[MACE-MPA-0 (machine-learned potential)] CaCdZn2Te4 in R3m (remark: doubtful: the cell is unstable against strain in DFT): elastic stiffness coefficient c11 = 48.24 GPa, elastic stiffness coefficient c12 = 26.58 GPa, elastic stiffness coefficient c13 = 22.89 GPa, elastic stiffness coefficient c33 = 68.55 GPa, elastic stiffness coefficient c44 = -2.01 GPa
[r2SCAN+SOC] AgSn₂ in Fm3̄m, cubic: volume = 25.4 Å³ per atom
[HSEsol] HfZrAu₄Cu₂Zn₄ in C2/m, monoclinic: volume = 16.1 Å³ per atom
[DFT-r2SCAN] VGaF₆ in R3̄, rhombohedral: largest on-site spin moment = 1.655 Bohr magnetons
[MACE-MPA-0 (machine-learned potential)] Sr₂PdPtP₂ in Pc, monoclinic: shear modulus (VRH average) = 34.99 GPa, Hill-averaged Young's modulus = 91.28 GPa, Poisson's ratio (Voigt–Reuss–Hill average) = 0.304, speed of sound (longitudinal, polycrystalline) = 4.279 km s⁻¹, transverse wave speed c_T in a polycrystalline solid = 2.269 km s⁻¹, Debye temperature Θ_D from the average sound velocity = 269.7 K
[DFT-HSE06] NbRhCu4 in F-43m, at 6 GPa: volume = 12.4 Å³ per atom
[BEEF-vdW] HfTi₂InB in P4/mmm, tetragonal: bulk modulus B_0 = 124 GPa
[DFT-PBEsol] Li₂GeSe₂Te in Imm2, orthorhombic: volume = 25.2 Å³ per atom
[DFT-HSE06] BaTi₂Ir₂ in I4/mmm, tetragonal: volume = 21.1 Å³ per atom
[MACE-MPA-0 (machine-learned potential)] eta-AuSn₄ in Ccce, orthorhombic, +3% [100] uniaxial strain (remark: without LO-TO splitting): highest optical phonon frequency at Γ = 122 1/cm
[DFT-HSE06] Ga₂Al₃P₃Sb₂ in R3m, rhombohedral: average electron effective mass = 0.15 m_e
[r2SCAN+rVV10] YMgLaAg in F4̄3m, cubic: formation enthalpy = -0.14 eV/atom